Computed values

We ran HSE06 on a vacant In site near the interface of Al₂O₃ with In-terminated InP(001) (depth 0.2 Å into InP from interface 1 (top cation-terminated InP(001)/Al₂O₃ interface), bonded to 3 O and 2 P) (remark: one site in one model; a charge may be bound only by the small cell; this method missed its lab check) and found that its isotropic P3̄1 hyperfine parameter of the atom with the largest spin population, charge -2 is 700.2 MHz.